LAK on r²SCAN geometries run on amorphous In-Ga-Zn-O (In:Ga:Zn = 1:3:2), In atom (neighbours O at 2.04, 2.07, 2.11, 2.15 and 2.34 Å; nearest metal Ga at 3.25 Å; 5.06 Å from the defect) at an O vacancy (charge +1; the missing O was bonded to 1 In and 2 Zn; nearest metals In at 2.0 Å, Zn at 2.0 Å, Zn at 2.5 Å, In at 3.4 Å and In at 3.4 Å) (remark: not checked against measurements; a learned potential made the glass; the isotropic part lacks core polarization; this form is never the stable one in HSE06) finished: isotropic ¹¹⁵In hyperfine coupling = 38.1 MHz, principal ¹¹⁵In hyperfine value (smallest in size) = 37.5 MHz, principal ¹¹⁵In hyperfine value (middle in size) = 37.9 MHz, principal ¹¹⁵In hyperfine value (largest in size) = 38.9 MHz
transition-state theory on CCSD(T)//PBE0-D3(BJ) run on the gas-phase reaction MgH2 + NH3 → MgH(NH2) + H2 (remark: not checked against measurements; the barrier from the reactants' complex may be much higher) finished: log10 of the rate per molecule in s⁻¹ under 100 Pa of the co-reactant (200 °C) = 2.6, log10 of the rate per molecule in s⁻¹ under 100 Pa of the co-reactant (300 °C) = 2.9, log10 of the rate per molecule in s⁻¹ under 100 Pa of the co-reactant (400 °C) = 3.1
r2SCAN run on Al4Ca (space group I4/mmm), r²SCAN geometry finished: mean Fermi velocity = 8.46 ×10⁵ m/s
r²SCAN+rVV10 run on bare platinum(111), reaction MoO2Cl2 → MoO2Cl* + Cl* at a full inhibitor layer of bis(dimethylamino)dimethylsilane (bound by SiMe2(NMe2)2 → SiC6H17N2* + ½ H2; 1.2 per nm²), less one molecule per cell,, lateral cell area: 1.67 nm² (remark: not checked against measurements) finished: transition-state energy (relative to the separated reactants) = -1.87 eV, shift of the transition-state energy by the inhibitor (inhibited less uninhibited surface, each at its best site) = -0.27 eV, reaction energy (from the separated reactants to the adsorbed products) = -2.11 eV
r²SCAN+SOC + Boltzmann transport with a constant mean free path run on Ba3Ir4Ge16 (space group I4/mmm), r²SCAN geometry (remark: the same calculation in r2SCAN missed its lab check; a component's sign depends on the scattering that is assumed) finished: ordinary weak-field Hall coefficient at 295 K (negative if electron-like) (field along a) = 11.9 ×10⁻¹⁰ m³/C, ordinary weak-field Hall coefficient at 295 K (negative if electron-like) (field along c) = -0.636 ×10⁻¹⁰ m³/C, ordinary weak-field Hall coefficient at 295 K (negative if electron-like) (averaged over directions) = 7.71 ×10⁻¹⁰ m³/C
rev-vdW-DF2 run on elementary step CH3C(O)O* + * → CH2C(O)O* + H* on Ru(0001) finished: C-H distance in the transition state (breaking bond) = 1.47 Å, magnitude of the transition state's imaginary frequency (rigid slab) = 871 cm-1, net Bader charge on the adsorbate in the transition state = -0.79 e, zero-point correction to the forward barrier = -0.17 eV
rev-vdW-DF2 run on H2O adsorbed on Si-terminated HfSi(210) (axes b < c < a) finished: shortest bond from adsorbate O to surface Hf = 2.31 Å, O-H bond length within the adsorbate = 0.98 Å
rev-vdW-DF2 run on reaction Rh(acac)(cod)(g) + 53/2 O3(g) → Rh(s) + 13 CO2(g) + 7 H2(g) + 53/2 O2(g) + 5/2 H2O(g), acac: acetylacetonate, cod: 1,5-cyclooctadiene (remark: this method missed its lab check, putting depositions too far uphill) finished: electronic reaction energy = -86.81 eV, reaction free energy with each gas at 1 bar (200 °C) = -102.02 eV, reaction free energy with each gas at 1 bar (300 °C) = -105.01 eV, reaction free energy with each gas at 1 bar (400 °C) = -107.95 eV
r2SCAN run on amorphous In-Ga-Zn-O (In:Ga:Zn = 5:1:3), O atom (bonded to 2 In and 2 Zn; 3.69 Å from the defect) at an O vacancy (charge +2; the missing O was bonded to 2 In and 1 Zn; nearest metals Zn at 2.0 Å, In at 2.4 Å, In at 2.5 Å, In at 3.4 Å and In at 3.5 Å) (remark: such values missed their lab check; a learned potential made the glass) finished: quadrupole coupling C_Q of ¹⁷O = -3.89 MHz, field-gradient asymmetry η = 0.34
HSE06 ΔSCF on r²SCAN geometries run on amorphous indium-gallium oxide (1:5 In:Ga), O atom (of a hydroxyl; neighbours Ga at 1.96 Å (which has 5 O), In at 2.15 Å (6 O); H at 0.995 Å; 1.0 Å from the defect) at interstitial H (charge +1; as a hydroxyl; nearest metals Ga at 2.4 Å, Ga at 2.5 Å, In at 2.5 Å, Ga at 2.8 Å and Ga at 2.9 Å) (remark: a learned potential made the glass; without the cell's charged background, about 0.2 eV higher per unit of positive charge) finished: core-level O 1s binding-energy shift (relative to its element's mean in the defect-free film) = 1.40 eV
DD-r²SCAN run on Si (elemental silicon), Re_{i}, global-minimum configuration found for each charge state finished: relaxation volume (charge 0) = 0.1 Å³, slope of the formation energy with tensile biaxial strain in the (001) plane (charge 0) = -1 meV/%, slope of the formation energy with tensile strain under uniaxial stress along [110] (charge 0) = 0 meV/%
r²SCAN+rVV10 run on NH2 adsorbed on the clean β-Mo2N(001) surface, 0.69 intact molecules per nm² (remark: the surface is metastable, as it has a lower form) finished: shortest bond from adsorbate N to surface Mo = 2.20 Å, largest change in N-H bond length on adsorption = -0.012 Å
PBEsol ΔSCF on r²SCAN+rVV10 geometries run on clean (110) surface of tungsten, Cl atom (in Cl2MoO; bonded to Mo, and to 2 W of the surface) of the adsorbed product of the step MoO2Cl2 → MoOCl2* + O*, adsorption density 0.88 nm⁻² (remark: its lab check passed, but had no case like this; the product may have lower forms) finished: core-level Cl 2p3/2 binding energy (from the Fermi level, calibrated to one measured line) = 199.03 eV
optB88-vdW//rev-vdW-DF2 run on elementary step CH2N* + * → CH2* + N* on Mo(111) (remark: the same calculation in rev-vdW-DF2 missed its lab check) finished: activation barrier from the adsorbed reactant = 0.79 eV
a collision-limit estimate on CCSD(T)//PBE0-D3(BJ) run on the gas-phase reaction Mo(EtCp)(CO)2(NO) → Mo(CO)2(NO) + EtCp (remark: not checked against measurements; a large T1 diagnostic; the program warned about an electronic state) finished: log10 of an upper bound on the high-pressure rate constant in s⁻¹ (200 °C) = -38.3, log10 of an upper bound on the high-pressure rate constant in s⁻¹ (300 °C) = -27.9, log10 of an upper bound on the high-pressure rate constant in s⁻¹ (400 °C) = -20.5
r2SCAN run on amorphous In-Ga-Zn oxide (In:Ga:Zn = 1:2:1), 18 Zn atoms, defect-free, quenched sample 3 (remark: such values missed their lab check; a learned potential made the glass) finished: mean size of the quadrupole coupling C_Q of ⁶⁷Zn (over all) = 22.5 MHz, mean size of the quadrupole coupling C_Q of ⁶⁷Zn (over the 11 bonded to 4 O) = 22.0 MHz, mean size of the quadrupole coupling C_Q of ⁶⁷Zn (over the 6 bonded to 5 O) = 18.9 MHz
r2SCAN run on V_N defect in the interface region of SiO2 on GaN(1-100), 0.5 Å into the GaN from interface 1, total charge +1, reaction: the N vacancy + H2 → 2 H on its cations (remark: one path at one site in one model; not checked against measurements) finished: reverse barrier = 1.84 eV
r2SCAN run on InAs (indium monoarsenide) (space group F-43m), full screw dislocation, dislocation with b = 1/2⟨110⟩ lying along ⟨110⟩, lowest-lying core structure located, periodic dipole model, 21 Å between cores (remark: not checked against measurements) finished: smallest bond angle (at the core) = 88 degrees, largest bond angle (at the core) = 129 degrees, lowest change in an atom's Voronoi volume from the bulk (at the core) = -4.5 %, highest change in an atom's Voronoi volume from the bulk (at the core) = 8.7 %
harmonic transition-state theory on rev-vdW-DF2 run on MoOBr(ads) → MoO(ads) + Br(ads) on hexagonal MoSi2(10-11) (Si termination) (remark: this method missed its lab check on barriers; the surface itself rearranges) finished: log10 of the forward rate constant in s⁻¹ (200 °C) = 2.2, log10 of the forward rate constant in s⁻¹ (300 °C) = 4.0, log10 of the forward rate constant in s⁻¹ (400 °C) = 5.3, log10 of the backward rate constant in s⁻¹ (300 °C, per site at unit coverages) = 6.8
ωB97M-V/SMD//B3LYP-D4 with 12 explicit outer waters run on aqueous [MoO2F2(H2O)2], octahedral, singlet finished: total intrinsic atomic orbital charge on the outer waters = 0.18 e
transition-state theory on optB88-vdW//r²SCAN+rVV10 run on hydroxylated monoclinic ZrO2(-111), with 4.5 bridging OH per nm², reaction O-H* + Mo(PhEt)2 → O-Mo(PhEt)(PhEt·H)* (Mo(PhEt)2 = bis(ethylbenzene)molybdenum), 1.33 nm² cell, gas at 10 Pa (remark: r2SCAN+rVV10 missed its lab check on sticking probabilities; a lower path may exist; with estimated vibrations) finished: Arrhenius activation energy of the reaction from the adsorbed state (250 °C) = 1.15 eV, log10 of the rate constant of the reaction from the adsorbed state in s⁻¹ (250 °C) = 2.0, log10 of the reverse rate constant in s⁻¹ (250 °C) = 5.6, log10 of the forward rate per site in s⁻¹, ignoring the reverse reaction (250 °C) = -1.5
r2SCAN run on amorphous InGaZnO4 of low density (5.24 g/cm³), H atom (neighbours Ga at 1.58 Å (which has 3 O); nearest O at 2.70 and 2.77 Å; H at 2.23 Å) at an O vacancy holding two H (charge 0; as two H on metals; the missing O was bonded to 2 In and 1 Ga; nearest metals Ga at 1.8 Å, In at 2.3 Å, In at 2.4 Å, Ga at 3.2 Å and Ga at 3.4 Å) (remark: such values missed their lab check, which had only other elements; a learned potential made the glass) finished: quadrupole coupling C_Q of ²H = 0.077 MHz, field-gradient asymmetry η = 0.05
ωB97X-D3(BJ) run on gas-phase oxidative addition IrCp + H2 → IrH2Cp finished: Hirshfeld charge on the Ir in the first reactant = 0.05 e, H-H distance (reacting bond in the second reactant) = 0.76 Å, H-H Mayer bond order (reacting bond in the second reactant) = 1.00
transition-state theory on HSE06-D3(BJ)//r²SCAN+rVV10 run on amorphous SiO2 with 4.1 OH per nm², HfI4 adsorbed on a full inhibitor layer of (dimethylamino)trimethylsilane (bound by SiMe3(NMe2) + H* → SiC3H9* + C2H7N; 2.8 per nm²), less one molecule per cell,, 1.45 nm² cell (remark: not checked against measurements; one patch of a glass that a learned potential made; the slab has a lower form; with estimated vibrations) finished: Arrhenius activation energy of molecular desorption (250 °C) = 1.06 eV, log10 of the rate constant of molecular desorption in s⁻¹ (150 °C) = 5.5, log10 of the rate constant of molecular desorption in s⁻¹ (250 °C) = 7.9, log10 of the rate constant of molecular desorption in s⁻¹ (350 °C) = 9.5
r²SCAN with semicore states run on amorphous In-Ga-Zn oxide (In:Ga:Zn = 2:1:1), O atom (bonded to 3 In and 1 Zn at 1.96 to 2.26 Å), defect-free, quenched sample 2 (remark: such values missed their lab check; a learned potential made the glass) finished: quadrupole coupling C_Q of ¹⁷O = 2.22 MHz
a collision-limit estimate on ωB97M-V//PBE0-D3(BJ) run on gas-phase reaction Mg(NHMe)2 → Mg(NHMe) + NHMe (remark: not checked against measurements) finished: log10 of an upper bound on the high-pressure rate constant in s⁻¹ (200 °C) = -16.1, log10 of an upper bound on the high-pressure rate constant in s⁻¹ (300 °C) = -10.0, log10 of an upper bound on the high-pressure rate constant in s⁻¹ (400 °C) = -5.7
PBEsol at r²SCAN's lattice run on GaN (gallium mononitride), N_{Ga}, Cs geometry, charge q = +2 finished: bond length N-N (the shortest at the defect) = 1.314 Å
transition-state theory on optB88-vdW//r²SCAN+rVV10 run on amorphous Al2O3 with 7.2 OH per nm², Mo(CO)6 adsorbed on a full inhibitor layer of aniline (bound by aniline + OH* → C6H6N* + H2O; 4.5 per nm²), 1.11 nm² cell, gas at 10 Pa (remark: not checked against measurements; one patch of a glass that a learned potential made; the slab has a lower form; with estimated vibrations) finished: log10 of the equilibrium fractional coverage by the intact molecule, ignoring reactions (250 °C) = -8.9
r²SCAN+rVV10 run on a-Si3N4 with an areal density of 4.3 per nm² for NH2 and 4.3 per nm² for NH, reaction C6H4N3* + H2 → benzotriazole + H* at a full inhibitor layer of benzotriazole (bound by benzotriazole + NH2* → C6H4N3* + NH3; 3.4 per nm²), lateral cell area: 1.16 nm² (remark: this method missed its lab check on layers' densities and losses; its edge-sharing tetrahedra may be unusually reactive; one patch of a glass that a learned potential made; the slab has a lower form) finished: activation barrier (from the adsorbed state) = 2.35 eV, transition-state energy (relative to the separated reactants) = 2.23 eV, reaction energy (from the separated reactants to the adsorbed products) = 0.20 eV, reaction energy (from the separated reactants to the separated products) = 1.20 eV, desorption energy of the gaseous product = 1.01 eV
harmonic transition-state theory on RPBE//rev-vdW-DF2 run on SiClCH3* ⟶ SiCH3* + Cl* at the Si-terminated (011) facet of PtSi (lattice constants b < a < c) finished: log10 of the forward rate constant in s⁻¹ (200 °C) = 8.9, log10 of the forward rate constant in s⁻¹ (300 °C) = 9.5, log10 of the forward rate constant in s⁻¹ (400 °C) = 10.0, log10 of the backward rate constant in s⁻¹ (300 °C, per site at unit coverages) = 5.2
r²SCAN+rVV10 run on MeOH adsorbed on bare rutile SnO2(110), 0.78 intact molecules per nm² (remark: depends on the slab's thickness) finished: adsorption energy (negative if bound) = -1.91 eV
r²SCAN+rVV10 run on NbCl5 on clean Ir(111), 0.98 intact molecules per nm² finished: net Bader charge on the adsorbate = -0.33 e, work function change on adsorption = 0.13 eV